{"formula": "Cr1 Nb11", "sg": "Cmmm", "xc": "PET-OMat-S (machine-learned potential)", "formation energy [eV/atom]": 0.0}
{"formula": "Au2 Sn1 Y1", "sg": "Fm-3m", "xc": "BEEF-vdW", "remark": "doubtful: it includes the strain energy of another functional's geometry", "formation energy [eV/atom]": -0.6}
{"formula": "Ta3 V4", "sg": "I4/mmm", "xc": "MACE-MPA-0 (machine-learned potential)", "formation energy [eV/atom]": 0.0}
{"formula": "Nb4MnRu", "sg": "Pmmn", "xc": "r2SCAN-L", "remark": "doubtful: it includes the strain energy of another functional's geometry", "formation energy [eV/atom]": -0.1}
{"formula": "S1 Se3 Sn1 Te2 Zr2", "sg": "Cm", "xc": "SevenNet-0 (machine-learned potential)", "remark": "doubtful: it includes the strain energy of another functional's geometry", "formation energy [eV/atom]": -0.9}
{"formula": "Ni3 Rh2", "sg": "Immm", "xc": "GGA-PBEsol", "formation energy [eV/atom]": 0.1}
{"formula": "Ca1 Ga1 Ir1 Ti1", "sg": "F-43m", "xc": "SCAN", "formation energy [eV/atom]": -0.6}
{"formula": "Ce2 Mn1 Ru1 Si2", "sg": "P-4m2", "xc": "mBEEF", "remark": "doubtful: it includes the strain energy of another functional's geometry", "formation energy [eV/atom]": -0.5}
{"formula": "Ag1 Cu2 In1 Ni2", "sg": "P-6m2", "xc": "AM05", "remark": "doubtful: it includes the strain energy of another functional's geometry", "formation energy [eV/atom]": 0.2}
{"formula": "Cd1 F6 Hf1", "sg": "P3", "xc": "SevenNet-l3i5 (machine-learned potential)", "formation energy [eV/atom]": -3.2}
{"formula": "Ba1 O6 Sb1 Sr1 Y1", "sg": "I-4", "xc": "HSE", "formation energy [eV/atom]": -2.8}
{"formula": "Ir1 Y2 Zn1", "sg": "P4/mmm", "xc": "r2SCAN-L", "formation energy [eV/atom]": -0.7}
{"formula": "Bi1 Cd3 Cl3", "sg": "Pm", "xc": "r²SCAN", "formation energy [eV/atom]": -0.8}
{"formula": "In3 Pd4 Sn3", "sg": "P-1", "xc": "HSE", "remark": "doubtful: it includes the strain energy of another functional's geometry", "formation energy [eV/atom]": -0.5}
{"formula": "Au1 Ga3 Ge2 Sc3", "sg": "P-62m", "xc": "GGA-PBEsol", "formation energy [eV/atom]": -0.7}
{"formula": "Br2 Pd1 Te6", "sg": "P-1", "xc": "DFT-LDA", "remark": "doubtful: it includes the strain energy of another functional's geometry", "formation energy [eV/atom]": -0.2}
{"formula": "Al1 H6 Li1 Rb2", "sg": "Fm-3m", "xc": "MACE-MPA-0 (machine-learned potential)", "formation energy [eV/atom]": -0.3}
{"formula": "Co4 Fe3 Ni5", "sg": "P4/mmm", "xc": "vdW-DF2", "remark": "doubtful: it includes the strain energy of another functional's geometry", "formation energy [eV/atom]": 0.0}
{"formula": "nickel carbodiimide (NiCN2)", "sg": "Cmcm", "xc": "SevenNet-l3i5 (machine-learned potential)", "formation energy [eV/atom]": 0.3}
{"formula": "AuCuS", "sg": "Cmcm", "xc": "WC", "remark": "doubtful: it includes the strain energy of another functional's geometry", "formation energy [eV/atom]": -0.1}
{"formula": "I4 Li2 Sn1", "sg": "P-1", "case": "P-1 order", "xc": "GGA-PBEsol", "formation energy [eV/atom]": -1.1}
{"formula": "Au2 Ca1 Mg2", "sg": "I4/mmm", "xc": "PBEsol+D3(BJ)", "remark": "doubtful: it includes the strain energy of another functional's geometry", "formation energy [eV/atom]": -0.6}
{"formula": "cubic lead titanate", "xc": "HSE", "remark": "doubtful: it includes the strain energy of another functional's geometry", "formation energy [eV/atom]": -2.4, "experimental value": "PbTiO3 (distorted CaTiO3 type, P4mm): formation enthalpy = -286.5 kcal/mol (298 K)"}
{"formula": "Ir3RuSe8", "sg": "R-3", "xc": "GGA-PBEsol", "formation energy [eV/atom]": -0.3}
{"formula": "Sb1 Te1 U1", "sg": "P4/nmm", "xc": "DFT-LDA", "formation energy [eV/atom]": -0.4}
{"formula": "Rh1 Ta1", "sg": "P4/mmm", "xc": "HSE", "remark": "doubtful: it includes the strain energy of another functional's geometry", "formation energy [eV/atom]": -0.6}
{"formula": "Cu1 Hg2 Mg2 S8 Zn3", "sg": "Pm", "xc": "optB88-vdW", "remark": "doubtful: it includes the strain energy of another functional's geometry", "formation energy [eV/atom]": -0.8}
{"formula": "Al2 Rh2 Sn1", "sg": "P-3m1", "xc": "rev-vdW-DF2", "formation energy [eV/atom]": -0.6}
{"formula": "As1 Cd6 Na3 P5 Rb3", "sg": "P31m", "xc": "r2SCAN+D4", "remark": "doubtful: it includes the strain energy of another functional's geometry", "formation energy [eV/atom]": -0.4}
{"formula": "La3LuIn4", "sg": "P4/mmm", "xc": "r²SCAN", "formation energy [eV/atom]": -0.6}
{"formula": "Cs2PtBi2", "sg": "Cmcm", "xc": "MACE-MPA-0 (machine-learned potential)", "formation energy [eV/atom]": -0.4}
{"formula": "S2 Sb2 Te1", "sg": "I4/mmm", "xc": "PET-OMAD-S (machine-learned potential)", "formation energy [eV/atom]": 0.0}